DFT results

compound & symmetry & system & method & result \\
\hline
K2SeO & P63mc & - & LDA & directionally averaged hole effective mass (harmonic mean) 1.016 m₀ \\
Sr2FeTaO6 & P4/mmm & +1.6% strain along [100], no Poisson relaxation & r2SCAN & mean nearest-neighbour distance 2.114 Å; minimum first-shell coordination distance d_min of O 1.956 Å; maximum first-shell bond length around oxygen 2.094 Å \\